Computed values

## KP in P212121, (100) surface, 6.0 Å film
r2SCAN results
computed band gap: 1.06 eV

## NaSrRu$_2$O$_6$ in Pmc2$_1$, neutral antisite Sr on the Na sublattice, simulation box of 40 atoms
r2SCAN results
remark: doubtful
spin polarization near the Fermi level: -59.42 %

## NbSi$_3$C$_4$ in Pm, substitutional Ge impurity at the C site (site 1 of 8), site fraction 1/16
mBEEF results
average DOS within approximately ±0.4 eV of the Fermi level: 0.190 states/eV per atom

## CuBSSe in Cc, (010)-oriented surface, t$_{film}$ = 10.8 Å
r²SCAN+SOC results
CBM depth below vacuum: 3.85 eV